Simulation summary

Task: estimate the DFT-HSE06 result for an added F atom (bonded to 1 Hf at 1.93 Å; 0.6 Å into the amorphous SiO2 from the interface) at an O vacancy with added 2 F (charge +1; spin moment 1 μB; at the interface) in a stack of orthorhombic Hf0.5Zr0.5O2(100) on amorphous SiO2 (remark: one small model of the interface; the alloy is an ordered stand-in).
Answer: fluorine partial atomic charge (IAO scheme, ground state) -0.50 e